Simulation summary

When a two-atom system of uncharged Al and Rb in free space (lowest electronic state found, head-on collision, by centre-of-mass energy) is calculated with scalar-relativistic ωB97M-V (remark: not checked against measurements), the classical turning point at 1000 eV is 0.501 Å and the classical turning point at 3000 eV is 0.3267 Å. We ran PBEsol ΔSCF on HSE06 geometries on a Hf atom (bonded to 7 O at 2.05 to 2.31 Å; 0.5 Å into the amorphous HfO2 from the interface) in a stack of amorphous HfO2 on amorphous InGaZn4O7 (remark: atoms' shifts narrowly missed their lab check; one small model of the interface; the frozen core made Hf's shifts 21% too large in test molecules) and found that its Hf 4f binding energy shift relative to the average inside the amorphous HfO₂ is -0.25 eV, its initial-state (IS) term of the Hf 4f core-level shift (CLS) with the mean line inside the amorphous HfO₂ taken as zero is -0.23 eV and its final-state (relaxation) component of the Hf 4f chemical shift referenced to the mean peak position inside the amorphous HfO₂ is -0.02 eV. When the electron-impact fragmentation of AlH₃(CO) gas into the cation AlH₂(CO)⁺ and the atomic anion H⁻ is calculated with ωB97M-V//ωB97X-D3(BJ) (remark: not checked against measurements), the thermodynamic energy threshold E_thr at 0 K is 9.32 eV. We ran r2SCAN+rVV10 on a freestanding anatase (I41/amd) TiO₂ (100) slab with 8 cation layers (2×1 cell, with 2 H2O taken up on each face per 72 Å² cell) (remark: not checked against measurements) and found that its mean Bader charge of the cations in cation layer 1, counted inward from the surface and averaged over the two faces is 2.33 e, its mean Bader charge of the cations in cation layer 2, counted inward from the surface and averaged over the two faces is 2.35 e, its mean Bader charge of the cations in cation layer 3, counted inward from the surface and averaged over the two faces is 2.36 e and its mean Bader charge of the cations in cation layer 4, counted inward from the surface and averaged over the two faces is 2.36 e. When gaseous PdBr⁻ (anion of: palladium monobromide) is calculated with ωB97M-V//ωB97X-D3(BJ), the GS spin multiplicity is 1. When a substitutional Ir atom (Ir_Si) in Si (charge +1, no free-carrier scattering, 1e20 defects/cm³, 300 K, relaxation-time approximation) is calculated with HSE06 (partly with r2SCAN force constants) + T-matrix and Boltzmann transport (remark: the same calculation in r2SCAN missed its lab check on dopants that give free carriers; from a small supercell, whose images affect the defect strongly), the vibrational frequency below which modes carry 50% of the phonon heat flux is 3.4 THz and the mean free path below which phonons carry 50% of the heat is 95 nm. We ran binary-encounter-Bethe (BEB) theory on Hartree-Fock orbitals with an ωB97M-V threshold on gaseous IrOF (name: fluorooxoiridium) (remark: not checked against measurements; Hartree-Fock's electronic state may differ from DFT's) and found that its total electron impact ionisation cross-section at 12 eV is 0.140 Å², its total electron impact ionisation cross-section at 15 eV is 0.538 Å², its total electron impact ionisation cross-section at 20 eV is 1.68 Å², its total electron impact ionisation cross-section at 30 eV is 3.80 Å², its total electron impact ionisation cross-section at 50 eV is 5.81 Å² and its total electron impact ionisation cross-section at 70 eV is 6.50 Å². When the gas-phase ion-pair formation e⁻ + LaCl3(NHMe2) → LaCl3⁻ + HNMe2⁺ + e⁻ is calculated with PBE0-D3(BJ)//ωB97X-D3(BJ) (remark: not checked against measurements), the thermodynamic energy threshold E_thr at 0 K is 8.01 eV. When MoCl₅* → MoCl₄* + Cl* on Mo(110) precovered with 6.2 O/nm² (1.12 nm² cell) is calculated with rev-vdW-DF2 (remark: this method missed its lab check on clean surfaces' barriers; the layer rearranges into a higher form than its reference, and a lower one may exist; it may split as it lands; the saddle has no imaginary mode on a rigid slab), the forward barrier E_a,fwd, referenced to the adsorbed reactant is 0.05 eV. When a Ga atom (bonded to 4 O at 1.81 to 1.89 Å) (the lower in coupling of 2 such) in amorphous oxide of In and Ga in the atomic ratio 1:1 (defect-free, quenched sample 2) is calculated with LAK on r2SCAN geometries (remark: such values missed their lab check; a learned potential made the glass), the ⁷¹Ga NMR quadrupolar coupling parameter C_Q is -26.0 MHz. When an O atom (bonded to 1 In and 3 Zn; 3.27 Å from the defect) at an O vacancy holding one H (charge -1; as H on metal; the missing O was bonded to 1 In and 3 Zn; nearest metals Zn at 1.5 Å, Zn at 2.0 Å, Zn at 2.1 Å, In at 2.1 Å and In at 3.5 Å) in amorphous In-Zn oxide (In:Zn = 1:3) is calculated with HSE06 on r2SCAN geometries (remark: such values missed their lab check; a learned potential made the glass; it may ionize in a larger cell; metals trap two of the electrons, and in HSE06 such forms are almost never as stable as charge +1), the ¹⁷O quadrupolar coupling constant C_Q is 3.02 MHz. When Sn on Zr's site in monoclinic ZrO2 in P21/c (in its lowest form at each charge) is calculated with HSE06 hybrid DFT (remark: not checked against measurements), the (0/-2) charge transition level above the VBM at -1.5% hydrostatic volume change is 4.580 eV, the (0/-2) charge transition level above the VBM at +1.5% hydrostatic volume change is 4.315 eV, the Fermi level above E_V at which the stable charge state changes between 0 and -2, with -2% biaxial strain in the (001) plane is 4.758 eV, the Fermi level above E_V at which the stable charge state changes between 0 and -2, with +2% biaxial strain in the (001) plane is 4.134 eV, the (0/-2) charge transition level above the VBM at -1% strain under uniaxial stress along [100] is 4.517 eV and the (0/-2) charge transition level above the VBM at +1% strain under uniaxial stress along [100] is 4.363 eV. We ran LAK on r2SCAN geometries on an O atom (bonded to 3 In; 3.16 Å from the defect) at interstitial H (charge -1; as a hydroxyl; nearest metals In at 2.5 Å, In at 2.7 Å, Zn at 2.8 Å, Zn at 2.8 Å and In at 2.9 Å) in amorphous In-Ga-Zn oxide (In:Ga:Zn = 2:1:1) (remark: such values missed their lab check; a learned potential made the glass; the structure isn't a minimum in HSE06; metals trap two of the electrons, and in HSE06 such forms are almost never as stable as charge +1; includes a lasting rearrangement of the glass) and found that its ¹⁷O quadrupolar coupling constant C_Q is 3.87 MHz. When the gas-phase dissociative ionization e⁻ + WCl5(SMe2) → WCl4(SMe2) + Cl⁺ + 2 e⁻ is calculated with B2GP-PLYP-D3(BJ)//ωB97X-D3(BJ) (remark: not checked against measurements), the thermodynamic energy threshold E_thr at 0 K is 15.64 eV. We ran r2SCAN+rVV10 on the reaction N-H* + Mo(NtBu)2(NMe2)2 → N-Mo(NtBu)2(NMe2)* + HNMe2 (Mo(NtBu)2(NMe2)2 = bis(tert-butylimido)bis(dimethylamido)molybdenum) on amorphous Si₃N₄ surface with 4.3 NH₂ nm⁻² and 4.3 NH nm⁻² (2.33 nm² cell) (remark: not checked against measurements; its edge-sharing tetrahedra may be unusually reactive; one patch of a glass that a learned potential made; the gaseous product is hardly bound there; the slab has a lower form) and found that its ΔE, separated reactants → adsorbed products is -0.70 eV. When P on N's site in InAl7N8 in Cm (an ordered alloy, on the 2a site with 4 Al neighbours at a mean 1.94 Å) is calculated with G0W0 from r2SCAN + r2SCAN relaxation energies (remark: a charge may not be stable; an unsure finite-size correction; the host's gap may be too narrow; not converged with the cell's size; not checked against measurements), the charge-state transition level (+3/+2) referenced to the VBM is 0.12 eV. We ran RPBE on r2SCAN geometries on Ni interstitial migration in ZrN in Fm3̄m (remark: not checked against measurements) and found that its migration barrier in all three dimensions is 0.42 eV and its solution energy at the highest saddle point, relative to bulk Ni is 6.13 eV. When ZrO₂ in the tetragonal P42/nmc phase with 18.8% titanium substitution on the cation sublattice (stress-free, one quasi-random Zr26Ti6O64 cell) is calculated with r2SCAN+rVV10 (remark: not checked against measurements; the tetragonal cell is distorted, and is tetragonal only on average), the smallest pseudocubic lattice constant is 5.041 Å, the middle pseudocubic lattice parameter is 5.043 Å and the largest of the three pseudocubic cell lengths is 5.238 Å. When a Ga atom (bonded to 4 O; 3.67 Å from the defect) at an O vacancy holding one H (charge -1; as H on metal; the missing O was bonded to 1 Ga and 2 Zn; nearest metals Zn at 1.3 Å, Zn at 1.6 Å, Ga at 1.7 Å, In at 3.1 Å and Zn at 3.5 Å) in reduced-density amorphous InGaZnO₄ (ρ = 5.24 g cm⁻³) is calculated with LAK on r2SCAN geometries (remark: such values missed their lab check; a learned potential made the glass; metals trap two of the electrons, and in HSE06 such forms are almost never as stable as charge +1; the sign means little, as η is near 1), the ⁷¹Ga NMR quadrupolar coupling parameter C_Q is 14.0 MHz. When the tetragonal P42/nmc phase of ZrO₂ with Al on 6.25% of the cation sublattice, 1.56% of O sites vacant for charge compensation and a further 1.56% vacant without compensation (stress-free, one quasi-random Zr30Al2O62 cell) is calculated with HSE06 on r2SCAN+rVV10 geometries (remark: not checked against measurements), the calculated VBM–CBM gap (counting any defect levels) is 2.07 eV. When a vacant Al site (Vac_Al) in AlN (charge 0, spin 3/2, about C3v symmetry, nucleus: Al with 4 N at 1.86 to 1.89 Å, 1.86 Å from the atom with the most spin, mean of 6 alike) is calculated with HSE06 hybrid DFT (remark: the isotropic part lacks core polarization), the ²⁷Al principal hyperfine constant A_ii (smallest in magnitude) is -7.62 MHz, the aluminum-27 A-tensor principal value ranked second by magnitude is -8.72 MHz and the largest-magnitude principal value of the ²⁷Al hyperfine tensor is -8.83 MHz. We ran r2SCAN meta-GGA on Ta at the Σ13 (314̄0)[0001] symmetric tilt grain boundary in hcp Ru (substituting for Ru 0.9 Å from the boundary plane, one solute atom per 0.83 nm²) (remark: this method missed its lab check) and found that its E_seg relative to a substitutional site in bulk Ru (negative if bound) is -0.42 eV. When the reaction [C5H7O2]* + Ru(dmbd)(CO)3 → [C5H7O2]Ru(dmbd)(CO)2* + CO (Ru(dmbd)(CO)3 = tricarbonyl(2,3-dimethylbutadiene)ruthenium) at a full inhibitor layer of acetylacetone (enol) (bound by Hacac → C5H7O2* + ½ H2; 3.4 per nm²), less one molecule per cell, on bare TiN(100) (1.78 nm² cell) is calculated with r2SCAN+rVV10 (remark: not checked against measurements; from a constrained structure, not a true saddle), the TS energy relative to separated reactants is 2.20 eV. When Si–Si bond rupture in aqueous medium with H₂F₃⁻ as the etching species (silicon represented by the cluster Si(SiH₃)F₂–SiH₃) (3 further explicit waters, etchant at 1 mol/L, associative path) is calculated with PBE0-D3(BJ)/SMD//B3LYP-D4 (remark: this method missed its lab check; the change with temperature is unreliable; rough, as its top isn't a saddle), the decadic logarithm of the Eyring–Polanyi rate per bond in s⁻¹ at 80 °C with etchant at 1 mol dm⁻³ is 0.8.